Simulation summary

formula & symmetry & case & theory & result \\
\hline
CoCrS$_{2}$Br$_{2}$ & - & 2D sheet, -1.6% in-plane biaxial strain & DFT (PBEsol) & average nearest-neighbor distance 2.307 angstrom; out-of-plane distance between the outermost atoms 5.575 angstrom; distance from cobalt to the closest atom in its first coordination shell 2.207 angstrom; maximum first-shell bond length around cobalt 2.377 angstrom \\
Sc2BiTiO6 & R3 & at the lattice parameters of TiBiFe2O6 & DFT (PBEsol) & average nearest-neighbor distance 1.997 angstrom; ⟨d$_{NN}$⟩ (Sc site, 6-fold coordination) 2.067 angstrom \\
ordered InSb$_{0.25}$As$_{0.75}$ & P-43m, #215 & biaxially strained by +3% in the (001) plane, cell otherwise fixed & DFT (PBEsol) & average nearest-neighbor distance 2.718 angstrom; distance from arsenic to the closest atom in its first coordination shell 2.703 angstrom; maximum first-shell bond length around arsenic 2.706 angstrom \\
In$_{3}$Al$_{2}$BN$_{6}$ & Cm, #8 & cell parameters taken from Ga$_{3}$Al$_{2}$BN$_{6}$ & DFT (PBEsol) & average nearest-neighbor distance 1.764 angstrom; ⟨d$_{NN}$⟩ (In site, 4-fold coordination) 2.007 angstrom \\
GaAl$_{2}$ & P-3m1, #164 & sheared by +1.5% between the [1-100] and [0001] axes & DFT (PBEsol) & average nearest-neighbor distance 2.851 angstrom; distance from gallium to the closest atom in its first coordination shell 2.870 angstrom; maximum first-shell bond length around gallium 3.001 angstrom \\
Sn$_{3}$PbS$_{2}$Se$_{2}$ & - & 2D sheet, -1.5% in-plane biaxial strain & DFT (PBEsol) & average nearest-neighbor distance 2.662 angstrom; out-of-plane distance between the outermost atoms 2.924 angstrom; distance from lead to the closest atom in its first coordination shell 2.685 angstrom; maximum first-shell bond length around lead 2.991 angstrom \\
Hf5Zr2C7 & C2/m & -3% biaxial strain in the (100) plane, other dimensions held & DFT (PBEsol) & average nearest-neighbor distance 2.246 angstrom; distance from zirconium to the closest atom in its first coordination shell 2.260 angstrom; maximum first-shell bond length around zirconium 2.288 angstrom \\
Ti$_{7}$C$_{3}$N$_{4}$ & I4mm, #107 & biaxially strained by +3% in the (001) plane, cell otherwise fixed & DFT (PBEsol) & average nearest-neighbor distance 2.113 angstrom; distance from titanium to the closest atom in its first coordination shell 2.095 angstrom; maximum first-shell bond length around titanium 2.184 angstrom \\